Q: What does a mean-field microkinetic model on r²SCAN+rVV10//rev-vdW-DF2 (worse than guessing on published processes) give for ruthenium thermal ALD on Ru(101̄1), metal precursor Ru(C5H5)2, co-reactant O₂ (doses: 10 Pa for 2 s then 100 Pa for 10 s, with 5 s purges) (remark: this model missed its lab check; the model has no sink for the precursor's carbon, so any that stays limits growth; saturation is unsure, as dense layers rebuild the surface; self-limited growth)?
A: The net Ru loading per cycle at T = 400 °C is 2.3 atoms/nm².

Q: What does r²SCAN+rVV10 give for an isolated Ta adatom on monolayer WSe₂ under 1.5% biaxial tensile strain (remark: this method missed its lab check on metal adatoms; the adatom is metastable, as it's lower once it enters or rearranges the surface)?
A: The adatom adsorption energy, E_ads = E(slab+atom) − E(slab) − E(atom) is -2.061 eV.